Calculated properties

At the r2SCAN+D4 level, orthorhombic SbB₃N₄ [Pmm2] shows a DOS within ~0.2 eV of EF of 0.203 states/eV per atom. At the MS2 level, cubic YAu₂Cd [Fm-3m] (keeping the YAu₂In lattice) shows a DOS within ~0.2 eV of EF of 0.510 states/eV per atom and an average vF of 7.578 10⁵ m/s. At the DFT (PBE) level, Co3InN [Pm-3m] (+2% uniaxial strain along [111], other dimensions held) shows a DOS within ~0.2 eV of EF of 0.578 states/eV per atom, a DOS spin polarization near EF of -43.80 %, a maximum atom-resolved spin moment of 0.987 μB, an E_strain of 3.903 meV per atom and a σ_uniaxial (tensile > 0) of 6.002 GPa. At the rSCAN level, trigonal CSi₃ [P3m1] shows a DOS within ~0.2 eV of EF of 0.168 states/eV per atom and an average vF of 4.854 10⁵ m/s. At the DFT (r2SCAN) level, ThCr2Si2-type Ba-122 ((001)-plane biaxial strain: +2.4%, cell clamped out of plane) shows a DOS within ~0.2 eV of EF of 0.592 states/eV per atom. At the DFT (PBE) level, Fe2Pt3Pd3 [Cmmm] (at 20 GPa) shows a DOS within ~0.2 eV of EF of 0.997 states/eV per atom, a DOS spin polarization near EF of -38.62 % and a maximum atom-resolved spin moment of 3.102 μB. According to DFT-LDA, rhombohedral SiC (carborundum) [R-3m] has a DOS within ~0.2 eV of EF of 0.139 states/eV per atom. According to DFT (r2SCAN), monoclinic ordered NiGe₀.₂₅Si₀.₇₅ [Pm] (uniaxial strain ∥ [010]: +2%, transverse dimensions constant) has a DOS within ~0.2 eV of EF of 0.254 states/eV per atom.